First-principles data

[r²SCAN+D4] In4Ga3PAs6 (P1), neutral As interstitial, 28-atom cell (remark: doubtful): total magnetization of the cell = 0.333 Bohr magnetons, largest on-site spin moment = 0.080 Bohr magnetons
[DFT-r2SCAN] rhombohedral Ba₃NiO₄ (No. 167), K incorporated on the Ba sublattice (KBa), 1/12 substitution: total magnetization of the cell = 9 Bohr magnetons, largest on-site spin moment = 1.535 Bohr magnetons
[DFT-r2SCAN] MgCd3Zn2O6 (Cm), Ni substituting for Zn (site 1 of 2), 1 in 4: total magnetization of the cell = 2.042 Bohr magnetons, largest on-site spin moment = 1.634 Bohr magnetons
[DFT-r2SCAN] 6H-SiC (P63mc), Nb substituting for Si (site 2 of 3), 1 in 24: total magnetization of the cell = 0.946 Bohr magnetons, largest on-site spin moment = 0.422 Bohr magnetons
[DFT-PBEsol] BiFeO3 (R-3), Sn substituting for Bi, 1 in 8: total magnetization of the cell = 1 Bohr magnetons, largest on-site spin moment = 3.655 Bohr magnetons
[DFT-PBEsol] orthorhombic BaNb₂O₆ (barium metaniobate) (No. 55), Ir incorporated on the Nb sublattice (IrNb), 1/8 substitution: total magnetization of the cell = 2 Bohr magnetons, largest on-site spin moment = 0.846 Bohr magnetons
[DFT-r2SCAN] pyrochlore-type indium disilicate, Fe incorporated on the In sublattice (FeIn), 1/8 substitution: total magnetization of the cell = 5 Bohr magnetons, largest on-site spin moment = 3.973 Bohr magnetons
[DFT-r2SCAN] double perovskite Ca₂FeOsO₆, Ta incorporated on the Os sublattice (TaOs), 1/4 substitution (remark: doubtful): total magnetization of the cell = 11 Bohr magnetons, largest on-site spin moment = 4.025 Bohr magnetons
[DFT-r2SCAN] orthorhombic Fe₃Pt₂Ni₃ (No. 47), neutral vacancy on the Ni sublattice (VNi) (next to 4 Fe, 4 Ni and 4 Pt), 32-atom supercell (remark: doubtful): total magnetization of the cell = 48.06 Bohr magnetons
[DFT-r2SCAN] cubic magnesium hexafluorozirconate, Lu incorporated on the Zr sublattice (LuZr), 1/4 substitution: total magnetization of the cell = 1 Bohr magnetons, largest on-site spin moment = 0.207 Bohr magnetons
[DFT-r2SCAN] rhombohedral FrIBrCl (No. 160), Se incorporated on the I sublattice (SeI), 1/8 substitution: total magnetization of the cell = 1 Bohr magnetons, largest on-site spin moment = 0.468 Bohr magnetons
[DFT-r2SCAN] orthorhombic ScGaAl₂N₄ (No. 65), Si incorporated on the Ga sublattice (SiGa), 1/4 substitution (remark: doubtful): total magnetization of the cell = 0.403 Bohr magnetons, largest on-site spin moment = 0.132 Bohr magnetons
[DFT-r2SCAN] orthorhombic Cd₂OS (No. 62), neutral vacancy on the Cd sublattice (VCd) (4-fold site), 32-atom supercell (remark: doubtful: the moment doesn't fit the electron count, so bands are partly filled on this k-mesh): total magnetization of the cell = 0.543 Bohr magnetons, largest on-site spin moment = 0.109 Bohr magnetons
[DFT (LDA)] monoclinic GeCu₂O₄ (No. 15), Zn incorporated on the Ge sublattice (ZnGe), 1/4 substitution: total magnetization of the cell = 0.005 Bohr magnetons, largest on-site spin moment = 0.024 Bohr magnetons
[DFT-r2SCAN] orthorhombic CdZn₂S₃ (No. 44), neutral vacancy on the Zn sublattice (VZn), 30-atom supercell (remark: doubtful: the moment doesn't fit the electron count, so bands are partly filled on this k-mesh): total magnetization of the cell = 1.203 Bohr magnetons, largest on-site spin moment = 0.214 Bohr magnetons
[DFT-r2SCAN] cubic pyrochlore calcium pyroniobate, Na incorporated on the Ca sublattice (NaCa), 1/8 substitution: total magnetization of the cell = 1 Bohr magnetons, largest on-site spin moment = 0.418 Bohr magnetons
[DFT-PBEsol] orthorhombic La₃NbO₇ (No. 62), Eu incorporated on the La sublattice (EuLa) (6-fold site), 1/12 substitution: total magnetization of the cell = 6 Bohr magnetons, largest on-site spin moment = 6.085 Bohr magnetons
[mBJ] zircon scandium vanadate, Pb incorporated on the Sc sublattice (Pb_Sc), x_Pb = 25%: total magnetization of the cell = 1 Bohr magnetons, largest on-site spin moment = 0.364 Bohr magnetons
[r²SCAN-L] orthorhombic MgMoO₄ (magnesium molybdate) (No. 63), neutral vacancy on the Mo sublattice (VMo), 36-atom supercell: total magnetization of the cell = 2 Bohr magnetons, largest on-site spin moment = 0.742 Bohr magnetons
[MS0] orthorhombic CsB₃H₈ (cesium octahydrotriborate) (No. 63), neutral interstitial H (Hᵢ), 72-atom supercell: total magnetization of the cell = 1 Bohr magnetons, largest on-site spin moment = 0.129 Bohr magnetons
[DFT-PBEsol] trigonal Sr₃Ga₃Ge₂TaO₁₄ (No. 150), Al incorporated on the Ge sublattice (AlGe), 1/4 substitution: total magnetization of the cell = 1 Bohr magnetons, largest on-site spin moment = 0.317 Bohr magnetons
[vdW-DF-C09] β-Y2Si2O7 (C2/m), Rh substituting for Si, 1 in 6: total magnetization of the cell = 1 Bohr magnetons, largest on-site spin moment = 0.545 Bohr magnetons
[DFT (LDA)] KScSeTe (R3m), neutral Se vacancy, 28-atom cell (remark: doubtful: the moment doesn't fit the electron count, so bands are partly filled on this k-mesh): total magnetization of the cell = 0.922 Bohr magnetons, largest on-site spin moment = 0.169 Bohr magnetons
[DFT (LDA)] cubic Rb₂CaZnF₆ (No. 225), neutral interstitial F (Fᵢ), 40-atom supercell: total magnetization of the cell = 1 Bohr magnetons, largest on-site spin moment = 0.495 Bohr magnetons